PET-OMAD-S (machine-learned potential) predicts that Cu2PtNi (space group Pmmm) has a V/N of 12.1 A^3/atom.
GGA-PBEsol predicts that trigonal Ga5AlN5As (space group No. 156) has a second-order elastic constant C44 of 57.26 GPa, a Poisson's ratio (Voigt–Reuss–Hill average) of 0.295, a HV (empirical estimate) of 10.54 GPa, a polycrystalline longitudinal elastic wave velocity vl of 6.541 km s⁻¹, a speed of sound (shear waves, polycrystal) of 3.525 km s⁻¹ and a ΘD (elastic) of 500.6 K.
MS1 gives tetragonal Ta3VRh4 (space group No. 139) a formation energy of -0.51 eV per atom.
DD-r²SCANH predicts that monoclinic CdZn5SSe5 (space group No. 6) (constrained to the MgZn5SSe5 lattice) has a calculated band gap of 2.76 eV.
LDA+SOC gives monoclinic SbSAt (space group No. 11) a harmonic average of the effective mass of holes over crystal directions of 0.115 m₀.
r2SCAN meta-GGA gives Au3In (space group Pm-3m) (on the lattice of Pd3In) a density of states within about 0.2 eV of the Fermi energy of 0.266 states/eV per atom and an average Fermi velocity of 13.26 10⁵ m/s.
HISS gives hexagonal MgZn5 (space group No. 189) a calculated band gap of 0.00 eV. When MgZn5 (phase not stated) is measured, the band gap is 0 eV (metallic, no gap).
SCAN predicts that VFe3 (space group Pm-3m) (remark: doubtful) has a net magnetization of 1.19 μB per atom.